When a (100) slab of Co3Pt2Ni4 (slab thickness of about 11 Å, indexed in the ordered cell, Ni atoms nearest the surface replaced with Cu) is calculated with HSE, the work function φ is 4.46 eV.
We ran GGA-PBEsol on Mn substituting for V (12-fold site) in V3Mo3B4 in C2 (1 in 9) and found that its a-axis length is 8.180 angstrom, its unit-cell parameter b is 8.200 angstrom, its c lattice constant is 3.080 angstrom, its average nearest-neighbor distance at the 12-coordinate dopant site is 2.528 angstrom and its volumetric strain based on volume per atom is -0.539 %.